First-principles data

r²SCAN+rVV10 gives Ru3Bi5 (space group P-1) a density of 10.01 g/cm³, an energy above competing phases of 57 meV/atom, a cohesive energy of 4.05 eV/atom and a states at Fermi level of 0.41 per eV per atom.